Simulation summary

Crystal, Space group, Case, Method, Margin from the conduction edge up to the lowest empty d level by G0W0 from HSE06 [eV]
FeBiO4, P2/c, start: HSE06, spin-polarised G0W0@HSE06, 1.98
WNbO5, C2/c, start: HSE06, spin-polarised G0W0@HSE06, 0.00